Compound; Space group; System; Method; Result
AlGaIn2N4; P3m1; neutral aluminum vacancy (V_{Al}), 32-site supercell, all Δμ = 0 relative to the elemental phases; PET-OMat-S+D3(BJ) (machine-learned potential); formation energy 8.3 eV
LaFeSi; -; (100) film, about 8 Å thick (on the ordered crystal's own axes); PW91; density of states N(E) averaged over approximately EF ± 0.2 eV 1.188 states/eV per atom